| Compound | Case | Method | Remark | log10 of the fractional coverage of physisorbed or chemisorbed intact molecules in equilibrium with the gas at 250 °C, not counting reactions |
|---|---|---|---|---|
| amorphous SiO2 with 4.1 OH per nm² | bis(tert-butylimido)bis(dimethylamido)molybdenum adsorbed on a full inhibitor layer of bis(dimethylamino)dimethylsilane (bound by SiMe2(NMe2)2 + H* → SiC4H12N* + C2H7N; 2.1 per nm²), less one molecule per cell,, 1.45 nm² cell, gas at 10 Pa | transition-state theory on HSE06-D3(BJ)//r2SCAN+rVV10 | not checked against measurements; one patch of a glass that a learned potential made; the reference layer relaxed to a lower form; the slab has a lower form; with estimated vibrations | -7.1 |